Simulation summary

baddeleyite-type hafnium oxide, pair made of a Ca dopant on a Hf site and a Nb dopant on a Hf site, charge -1 by r²SCAN -> Bader charge of O (one atom 1.3 Å from the defect's centre) -1.22 e, Bader charge of O (one atom 1.4 Å from the defect's centre) -1.19 e, Bader charge of O (one atom 2.4 Å from the defect's centre) -1.24 e, Bader charge of O (one atom 2.6 Å from the defect's centre) -1.28 e, Bader charge of O (one atom 2.7 Å from the defect's centre) -1.34 e, Bader charge of O (one atom 2.8 Å from the defect's centre) -1.34 e